First-principles data

Task: estimate the rSCAN result for Cs4CdNi3F12 (space group R-3m, rhombohedral).
Answer: maximum atom-resolved spin moment 1.745 Bohr magnetons